{"compound": "CrYbF6", "space_group": "R-3", "method": "r2SCAN+U", "magnetisation [T]": 0.20}
{"compound": "Cu2CeSr2S5", "space_group": "C2/m", "method": "r2SCAN meta-GGA", "mean Bader charge (Sr) [e]": 1.55, "mean Bader charge (Ce) [e]": 1.89, "mean Bader charge (Cu) [e]": 0.47, "mean Bader charge (S) [e]": -1.19}
{"compound": "LiIrS2O8", "space_group": "C2/m", "system": "Ir-193 Mossbauer data", "method": "r2SCAN meta-GGA", "isomer shift against Ir metal (Ir) [mm/s]": -2.84}
{"compound": "CrZnKTe3", "space_group": "P2_1/m", "method": "r2SCAN+rVV10", "effective density of valence states at 300 K [per cm³]": 2e+19, "distance to the next valence band of its spin [eV]": 0.03, "distance to the valence top of the other spin [eV]": 0.14}
{"compound": "Pd4LaCaGe2", "space_group": "P-6m2", "method": "r2SCAN meta-GGA", "interband ε2 (0.5 eV)": 31, "interband ε2 (0.75 eV)": 25, "interband ε2 (1 eV)": 20, "interband ε2 (1.25 eV)": 10, "interband ε2 (1.5 eV)": 7.4, "interband ε2 (2 eV)": 6.1}
{"compound": "NbMg14Sb", "space_group": "P-6m2", "method": "r2SCAN meta-GGA", "magnetic moment [μB/atom]": 0.00}
{"compound": "RuMg2Na3O6", "space_group": "C2/m", "method": "r2SCAN meta-GGA", "nearest neighbours (Ru–O) [Å]": 1.98, "nearest neighbours (Mg–O) [Å]": 2.10, "nearest neighbours (Na–O) [Å]": 2.33}
{"compound": "UScBr6", "space_group": "C2/m", "method": "r2SCAN+rVV10", "energy above hull [meV/atom]": 82, "cohesive energy [eV/atom]": 4.17, "density [g/cm³]": 4.86, "formation energy with spin-orbit coupling [eV/atom]": -1.759}
{"compound": "VZn2Rb3F9", "space_group": "P-3m1", "method": "r2SCAN+U", "nearest neighbours (Zn–F) [Å]": 2.04, "nearest neighbours (V–F) [Å]": 2.10, "nearest neighbours (Rb–F) [Å]": 2.92}
{"compound": "NaErGeO4", "space_group": "Pnma", "method": "r2SCAN meta-GGA", "electron effective mass [m_e]": 0.44}
{"compound": "Pd3MgCa2Si4", "space_group": "P-4m2", "method": "r2SCAN meta-GGA", "remark": "metallic, and in good metals electrons carry most of the heat", "bulk over shear modulus": 2.89, "longitudinal sound speed [km/s]": 5.41, "transverse sound speed [km/s]": 2.63, "mean sound speed [km/s]": 2.96, "Debye temperature [K]": 336, "minimum lattice thermal conductivity [W/(m K)]": 0.86}
{"compound": "SrCaSn2Br8", "space_group": "P2/m", "method": "r2SCAN+rVV10", "electron density of states mass [m_e]": 1.6, "effective density of conduction states at 300 K [per cm³]": 5.1e+19, "distance to the next conduction band [eV]": 0.44, "hole mass [m_e]": 1.4, "hole density of states mass [m_e]": 2.4, "effective density of valence states at 300 K [per cm³]": 9.4e+19}
{"compound": "Zn3Ir2La2", "space_group": "C2/m", "method": "r2SCAN meta-GGA", "elastic constant (C11) [GPa]": 131, "elastic constant (C12) [GPa]": 77.1, "elastic constant (C13) [GPa]": 71.0, "elastic constant (C22) [GPa]": 160, "elastic constant (C23) [GPa]": 93.6, "elastic constant (C33) [GPa]": 125}
{"compound": "Rb2CdPuS4", "space_group": "P2/m", "method": "r2SCAN+rVV10 shifted to the HSE06 gap", "calculated onset above band gap [eV]": 0.20, "onset of direct absorption at 10 per μm [eV]": 1.87, "direct absorption at 589 nm [per μm]": 6.5, "efficiency of an ideal solar cell 0.5 μm thick by direct absorption [%]": 26.4}
{"compound": "Ag3Pd3Mg2", "space_group": "Pmmm", "method": "r2SCAN meta-GGA", "interband ε2 (0.5 eV)": 40, "interband ε2 (0.75 eV)": 45, "interband ε2 (1 eV)": 32, "interband ε2 (1.25 eV)": 32, "interband ε2 (1.5 eV)": 22, "interband ε2 (2 eV)": 15}
{"compound": "UPa2K2Se6", "space_group": "C2/m", "method": "HSE06 hybrid DFT", "calculated gap of one spin [eV]": 3.28}
{"compound": "CoMnTi4", "space_group": "P4/mmm", "method": "r2SCAN meta-GGA", "remark": "metallic, and in good metals electrons carry most of the heat", "bulk over shear modulus": 1.78, "longitudinal sound speed [km/s]": 5.93, "transverse sound speed [km/s]": 3.36, "mean sound speed [km/s]": 3.74, "Debye temperature [K]": 448, "minimum lattice thermal conductivity [W/(m K)]": 1.1}
{"compound": "Al4Np", "space_group": "Imma", "method": "r2SCAN meta-GGA", "nearest neighbours (Al–Al) [Å]": 2.62, "nearest neighbours (Np–Al) [Å]": 3.07}
{"compound": "AlCuRu2Sc4", "space_group": "R-3m", "method": "r2SCAN meta-GGA", "reflectance (450 nm) [%]": 45, "reflectance (550 nm) [%]": 48, "reflectance (633 nm) [%]": 41, "reflectance (650 nm) [%]": 40}
{"compound": "K3Mn2SnCl9", "space_group": "P-3m1", "method": "r2SCAN+U+rVV10", "volume [Å³/atom]": 27.6}
{"compound": "Ca2ZrVO6", "space_group": "P21/c", "method": "r2SCAN+U", "bulk modulus [GPa]": 177}
{"compound": "PtSrCl6", "space_group": "R-3m", "method": "r2SCAN+rVV10 shifted to the HSE06 gap", "refractive index at long wavelengths": 2.14, "electronic permittivity": 4.58, "refractive index at 589 nm": 2.28, "birefringence at long wavelengths": 0.143, "birefringence at 589 nm": 0.176, "Abbe number": 9.1}
{"compound": "NbBiSe", "space_group": "C2/m", "method": "r2SCAN meta-GGA", "colour CIELAB (L*)": 74, "colour CIELAB (a*)": -2, "colour CIELAB (b*)": -2, "colour CIELAB (C*)": 3}
{"compound": "BiCe2Rb3Se6", "space_group": "C2/m", "method": "r2SCAN+rVV10", "magnetic moment [μB/atom]": 0.00}